Within GGA-PBE, MnP-type nickel monosilicide(100) (Pnma, #62) (slab thickness = 10.4 Å) is found to have a mean distance to the nearest neighbour of 2.285 Å, a distance between the film's outermost nuclei of 9.434 Å and a shortest distance between two atoms of 2.244 Å. Within GGA-PBE, a thin (110)-oriented layer of boron nitride (BN) (ca. 9 Å thick, outermost boron exchanged for gallium) is found to have a mean distance to the nearest neighbour of 1.611 Å, a height between the outermost atoms of 8.464 Å and a distance from a replaced site to the nearest atom of the rest of the film of 1.921 Å. Within GGA-PBE, trigonal PtCuAl3(11-20) (P3m1, #156) (slab thickness = 6.4 Å) is found to have a mean distance to the nearest neighbour of 2.503 Å, a distance between the film's outermost nuclei of 4.423 Å and a shortest distance between two atoms of 2.465 Å. Within GGA-PBE, gamma-tellurium(IV) oxide(010) (slab thickness = 7.7 Å) is found to have a mean distance to the nearest neighbour of 1.885 Å, a distance between the film's outermost nuclei of 6.832 Å and a shortest distance between two atoms of 1.813 Å. Within GGA-PBE, a thin (100)-oriented layer of W3Mo2 (approx. thickness: 13 Å, orientation: {211} (parent cubic basis), substitution: Nb for outermost W) is found to have a mean distance to the nearest neighbour of 2.699 Å, a height between the outermost atoms of 11.49 Å and a distance from a replaced site to the nearest atom of the rest of the film of 2.647 Å. The (010) surface of CaZrCo4Si4 (C2/m) (7.6 Å film) was studied in GGA-PBEsol, where its mean distance to the nearest neighbour equals 2.337 Å, its distance between the film's outermost nuclei equals 6.127 Å and its shortest distance between two atoms equals 2.177 Å. The (10-10) surface of hcp Y (P63/mmc) (9.3 Å film) was studied in GGA-PBEsol, where its mean distance to the nearest neighbour equals 3.414 Å, its distance between the film's outermost nuclei equals 7.105 Å and its shortest distance between two atoms equals 3.379 Å. Within GGA-PBEsol, the (001) facet of cubic europium sulphide (EuS) (Fm-3m, #225) (slab thickness = 11.4 Å) is found to have a mean distance to the nearest neighbour of 2.821 Å, a distance between the film's outermost nuclei of 8.664 Å and a shortest distance between two atoms of 2.784 Å. Within PBE+D3(BJ), a freestanding sheet of monoclinic ZrVSe2Te2 (Pm, #6) (layer number N = 1) is found to have a mean distance to the nearest neighbour of 2.625 Å, a height between the outermost atoms of 3.476 Å, a lattice constant a of 3.646 Å and a lattice constant b of 6.299 Å. A freestanding sheet of B6P5N was studied in GGA-PBEsol, where its mean distance to the nearest neighbour equals 1.703 Å, its height between the outermost atoms equals 0.000 Å, its lattice constant a equals 6.184 Å, its lattice constant b equals 8.167 Å, its mean distance from N to its 3 nearest neighbours equals 1.502 Å and its mean distance from P to its 3 nearest neighbours equals 1.847 Å. A freestanding sheet of FeAsTe3 was studied in GGA-PBE, where its mean distance to the nearest neighbour equals 2.562 Å, its height between the outermost atoms equals 3.035 Å, its lattice constant a equals 6.854 Å and its mean distance from As to its nearest neighbour equals 2.480 Å. rock-salt scandium(III) nitride(110) (Fm-3m, #225) (slab thickness = 6.4 Å) was studied in GGA-PBE, where its mean distance to the nearest neighbour equals 2.077 Å, its distance between the film's outermost nuclei equals 4.529 Å and its shortest distance between two atoms equals 2.075 Å. A freestanding sheet of monoclinic W2S3Se (Cm, #8) (N = 3 layers) was studied in rev-vdW-DF2, where its mean distance to the nearest neighbour equals 2.435 Å, its height between the outermost atoms equals 15.96 Å and its mean spacing of the layers equals 6.324 Å. Within GGA-PBE, indium monoantimonide-I(110) (slab thickness = 11.7 Å) is found to have a mean distance to the nearest neighbour of 2.859 Å, a distance between the film's outermost nuclei of 9.928 Å and a shortest distance between two atoms of 2.840 Å. Within GGA-PBEsol, a (010) film of FeSb2 (about 13 Å thick, with As for the outermost Sb) is found to have a mean distance to the nearest neighbour of 2.433 Å, a height between the outermost atoms of 10.84 Å and a distance from a replaced site to the nearest atom of the rest of the film of 2.279 Å. Within GGA-PBE, the (11-20) surface of Mn2STe (R3m) (6.3 Å film) is found to have a mean distance to the nearest neighbour of 2.441 Å, a distance between the film's outermost nuclei of 4.806 Å and a shortest distance between two atoms of 2.324 Å. rhombohedral Cd5S4Se(11-20) (R3m, #160) (slab thickness = 8.5 Å) was studied in GGA-PBE, where its mean distance to the nearest neighbour equals 2.523 Å, its distance between the film's outermost nuclei equals 7.118 Å and its shortest distance between two atoms equals 2.491 Å. Within r²SCAN, the (001) surface of MgPt2Al (P21) (10.0 Å film) is found to have a mean distance to the nearest neighbour of 2.556 Å, a distance between the film's outermost nuclei of 8.605 Å and a shortest distance between two atoms of 2.462 Å. Within GGA-PBE, the (11-20) surface of Cd2HgS2Se (P3m1) (4.3 Å film) is found to have a mean distance to the nearest neighbour of 2.511 Å, a distance between the film's outermost nuclei of 2.755 Å and a shortest distance between two atoms of 2.486 Å. A sheet of PtPBr (P3m1) (5 layers) was studied in PBE+D3(BJ), where its mean distance to the nearest neighbour equals 2.483 Å, its height between the outermost atoms equals 27.00 Å and its mean spacing of the layers equals 5.987 Å. The (100) facet of monoclinic niobium diarsenide (NbAs2) (C2/m, #12) (slab thickness = 16.4 Å) was studied in GGA-PBE, where its mean distance to the nearest neighbour equals 2.636 Å, its distance between the film's outermost nuclei equals 14.78 Å and its shortest distance between two atoms equals 2.507 Å. Within GGA-PBEsol, hexagonal Cr2SbTe(11-20) (P-6m2, #187) (slab thickness = 4.0 Å) is found to have a mean distance to the nearest neighbour of 2.652 Å, a distance between the film's outermost nuclei of 2.842 Å and a shortest distance between two atoms of 2.651 Å. Within GGA-PBE, rhombohedral Na3LiI4(10-10) (R-3m, #166) (slab thickness = 6.5 Å) is found to have a mean distance to the nearest neighbour of 2.905 Å, a distance between the film's outermost nuclei of 6.065 Å and a shortest distance between two atoms of 2.568 Å. The (0001) facet of rhombohedral dirhodium trioxide (Rh2O3) (R-3c, #167) (slab thickness = 7.0 Å) was studied in GGA-PBE, where its mean distance to the nearest neighbour equals 1.994 Å, its distance between the film's outermost nuclei equals 5.753 Å and its shortest distance between two atoms equals 1.938 Å.